DFT results

According to rigid-ion Morse (force field), BaSrO2 (space group P-6m2) (3 + 3 superlattice) has a bulk modulus of 63 GPa.
At the SevenNet-0 (machine-learned potential) level, YCo2Ge (space group Cmcm, no. 63) shows a bulk modulus of 128 GPa.
At the PET-MAD-S 1.6 (machine-learned potential) level, SrPt2GeSi (space group P4/nmm, no. 129) shows a bulk modulus of 106 GPa.
At the PET-OMat-S (machine-learned potential) level, BaCuSb (space group P63/mmc) shows a bulk modulus of 45 GPa.
According to MACE-MPA-0 (machine-learned potential), ordered Hf1.5Ti1.5Al (space group P21/m, no. 11) (2 + 2 superlattice) has a bulk modulus of 122 GPa.
According to PET-OMat-S (machine-learned potential), Ba2Ag4Zn2SiGe (space group Pmm2) (1 + 1 superlattice) (remark: doubtful: it relaxed to a cell whose proportions differ from the given one's by over 8%) has a bulk modulus of 50 GPa.
According to PET-MAD-S 1.6 (machine-learned potential), MgCuAgSnTe4 (space group P222, no. 16) (1 + 1 superlattice) has a bulk modulus of 42 GPa.
At the MACE-MPA-0 (machine-learned potential) level, TiTaRuNi3 (space group R3m, no. 160) shows a bulk modulus of 214 GPa.